Simulation summary

Q: What does MACE-MPA-0 (machine-learned potential) give for Mg3PdAl3SnGe (P-6)?
A: The isotropic aggregate VS is 2.439 km s⁻¹ and the θD from elastic constants is 304.2 K.